| Crystal | Symmetry | Functional | Mean radius of the first coordination shell around the bromine site [Å] |
|---|---|---|---|
| BaMgF₂Br₂ | No. 8 | r2SCAN meta-GGA | 2.647 |
| zirconium(IV) bromide | No. 13 | r²SCAN+D3(BJ) | 2.653 |